r²SCAN+rVV10 gives the PtTe$_2$/1L-PdSe$_2$ contact an unrelaxed work of separation W$_{sep}$ of 0.302 J m⁻², an interfacial separation d$_{int}$ of 3.159 angstrom, a contact work function of 4.399 eV and a vacuum level shift on adding the 2D layer of 0.136 eV.

r²SCAN+rVV10 with HSE06 band edges gives GeS(001) on CdTe(110) a valence band step from CdTe to GeS of 0.37 eV and a conduction band step from CdTe to GeS of 0.76 eV.

r²SCAN+rVV10 gives KPrO$_2$(0001) deposited on rhombohedral InSe(0001) an ideal work of separation (W$_{sep}$) of 0.29 J m⁻², a closest atomic contact across the interface of 3.40 angstrom and an interfacial dipole of -2.52 eV.

r²SCAN+rVV10 predicts that trigonal La$_2$O$_3$(0001) deposited on hexagonal CdSe(11$\bar{2}$0) has an ideal work of separation (W$_{sep}$) of 0.59 J m⁻², a closest atomic contact across the interface of 2.24 angstrom and an interfacial dipole of -0.89 eV.

r2SCAN gives amorphous Al$_2$O$_3$ with a Ga$_3$La overlayer (remark: a learned potential made the glass; this method failed a lab check: effective work function on HfO₂) an effective work function (EWF) of 3.381 eV.

r²SCAN+rVV10 gives the rock salt-structured TaC(110)/Ru(0001) interface a separation work of 5.15 J m⁻², a metal–substrate work of adhesion W$_a$ (not exceeding 2σ_metal) of 5.15 J m⁻², an equilibrium wetting angle θ$_{eq}$ of 54 ° and an equilibrium interface separation d$_{eq}$ of 2.04 angstrom.

r²SCAN+rVV10 predicts that La$_2$Zr$_2$O$_7$(110) deposited on Pt(110) (remark: an idealized interface; this method failed its lab check) has an inverse areal capacitance of the interface with ions free to relax of 2.7 m²/F and an EOT increase with ions allowed to relax of 0.9 angstrom.

r2SCAN predicts that amorphous ZrO$_2$ with a largely disordered CaCd overlayer, interfacial oxygen 2 nm⁻² (remark: a learned potential made the glass) has a Φ$_m$ of the separated electrode of 3.362 eV and an unrelaxed work of separation of 3.507 J m⁻².

r²SCAN+rVV10 predicts that Pm-3m TaIr3(100) on Fm-3m SrO(100) has a closest atomic contact across the interface of 2.04 angstrom and an interfacial dipole of 4.90 eV.

HSE06 with r²SCAN's spin-orbit shift predicts that a WS$_2$/ZrS$_2$ van der Waals heterostructure has a calculated energy gap of ZrS$_2$ of 1.981 eV and a calculated energy gap of WS$_2$ of 2.044 eV.

r²SCAN+rVV10 with HSE06 band edges predicts that the TiO$_2$(101) (rutile type)/Pt(111) interface has an n-SBH of 0.88 eV. Experimentally, Pt on TiO2 (rutile) has a Schottky barrier for electrons of 0.5 eV (n-type, in air).

r2SCAN predicts that Sb_Si at the 7-fold CoSi$_2$/Si(001) interface (1.69×10¹⁴/cm²) (remark: a nearly equal site gives another shift; an idealized interface; this method failed its lab check) has a Δφ$_{Bn}$, doped minus clean interface of -0.05 eV.

r²SCAN+rVV10 with HSE06 band edges predicts that the bixbyite-structured Y$_2$O$_3$(110)/Co(0001) interface has an n-SBH of 2.33 eV.

r²SCAN with HSE06 band edges gives the ScRh/AlGaN$_2$(10$\bar{1}$0) contact (remark: this method failed its lab check) an n-SBH of 1.36 eV and a p-SBH of 2.82 eV.

r²SCAN+rVV10 with HSE06 band edges gives CoPt(001) on InAs(100) (remark: this method failed a lab check: a barrier's change between two metals on one substrate) an n-SBH of -0.03 eV and a p-SBH of 0.32 eV.

r²SCAN+rVV10 with HSE06 band edges predicts that GeSb$_2$Te$_4$(0001) on BaTe(100) has a valence band step from BaTe to GeSb$_2$Te$_4$ of 0.51 eV.